{"compound": "bare TiN(100)", "system": "B atom (in B2H5; bonded to 4 H and B) of the adsorbed product of the step B2H6 → H* + B2H5* (B2H6 dissociates at its B-H bond), coverage 0.86 per nm²", "method": "PBEsol ΔSCF on r2SCAN+rVV10 geometries", "remark": "not checked against measurements; the product may have lower forms", "B 1s binding energy shift with respect to B bound to 4 H and another B in gaseous B₂H₆ (adsorbate-free surface's work function added) [eV]": -4.32}